Formula; Space group; Functional; ΔHf [eV/atom]
ScPt5Al; P4/mmm; DFT (r2SCAN); -0.95
Zn2AgNaF6; C2/c, #15; DFT (r2SCAN); -2.34
Tl2KI3; Immm, #71; r2SCAN+rVV10; -1.03
Au5Ca6; Immm, #71; DFT (r2SCAN); -0.75
HfBaBr6; C2/m, #12; r2SCAN+rVV10; -1.89
AlGa2Mg2; P4/mbm, #127; DFT (r2SCAN); -0.10
AgPt6Ni; P4/mmm, #123; DFT (r2SCAN); -0.04
NiRb4As2; R-3m, #166; r2SCAN+rVV10; -0.40
MnTlGe2Cl8; P-1, #2; r2SCAN+U+rVV10; -1.04
RhSi3P3; P21, #4; DFT (r2SCAN); -0.47
Sc8Si3AsTe4; R-3m, #166; DFT (r2SCAN); -1.20
Rb2CuBr5; I4mm; r2SCAN+rVV10; -1.15
Cu2GaS3; Cc; DFT (r2SCAN); -0.58
AuAg4Pd3; Immm, #71; DFT (r2SCAN); -0.05
Li2PdI6O18; P3, #143; DFT (r2SCAN); -0.55
α-Li4ZnP2O8; -; DFT (r2SCAN); -2.47